Simulation summary

According to DD-r2SCANH, Ca2SnSe3 (space group P-3m1, trigonal) has a calculated Eg of 2.13 eV.